Q: What does hybrid DFT (HSE06) give for C1 O1 Ti2(110) [No. 141] (6.0 Å thin film) (remark: doubtful: it includes the strain energy of another functional's geometry)?
A: The γ_surf is 2.94 J/m².

Q: What does hybrid DFT (HSE06) give for a neutral O vacancy in TlCrC2O6 [R-3] (30-atom cell)?
A: The theoretical widest band gap in the vicinity of the Fermi level is 3.659 eV, the theoretical E_LUMO − E_HOMO is 3.659 eV, the total magnetic moment per cell is 9 μ_B and the max. atomic spin moment ms is 2.688 μ_B.

Q: What does hybrid DFT (HSE06) give for a neutral Ga interstitial in Ba3 Ga4 Ru4 [No. 121] (supercell size: 33 atoms, reference: pure elements) (remark: doubtful: it includes the strain energy of another functional's geometry)?
A: The formation enthalpy is 1.34 eV.

Task: estimate the DFT (PBEsol) result for RbMn2Cr3S8 [Cm].
Answer: mean nearest-neighbour (NN) distance of chromium for a coordination number of 6 2.375 angstrom and mean nearest-neighbour (NN) distance of manganese for a coordination number of 6 2.339 angstrom

Q: What does PET-MAD-S 1.6 (machine-learned potential) give for ordered Cs0.5Rb1.5TlCl5 [No. 25]?
A: The highest Gamma-point phonon wavenumber of the calculated cell is 305.9 cm-1.

Task: estimate the PBEsol+SOC result for a neutral missing O atom (next to 1 Ni and 2 Te) in Ni1 O10 Te2 V2 [No. 2] (30 atoms/cell).
Answer: total magnetic moment per cell 3.991 μ_B, max. atomic spin moment ms 1.452 μ_B and max. abs. orbital moment on a single atom 0.153 μ_B

Task: estimate the HSEsol result for the (100) surface of AuCuSn3 [P-1] (7.7 Å film).
Answer: theoretical band gap 0.00 eV

Task: estimate the hybrid DFT (HSE06) result for N4 Nb1 Ta2 Zr1(110) [No. 99] (11.0 Å thin film) (remark: doubtful).
Answer: mean density of states in a window of roughly ±0.2 eV centred on EF 0.227 states/eV per atom